With DFT (PBEsol), we obtain for Ti2Ni-type Hf2Co (compare: mixture) an electronic band gap from the PBE functional revised for solids (PBEsol) of 0.00 eV. Measurements on Hf2Co (Fd-3m) find a band gap of 0 eV (E9_3, a metal, no gap).
Calculations on CoNiBe2 [Fm-3m] (compare: elements) with DFT (PBEsol) yield an electronic band gap from the PBE functional revised for solids (PBEsol) of 0.00 eV.
With DFT (PBEsol), we obtain for SrCa3Y2Hf8Cu3Te6 [I4/mmm] (compare: mixture) an electronic band gap from the PBE functional revised for solids (PBEsol) of 0.00 eV.
With DFT (PBEsol), we obtain for HfNiAs [R3m] (compare: structure) an electronic band gap from the PBE functional revised for solids (PBEsol) of 0.00 eV.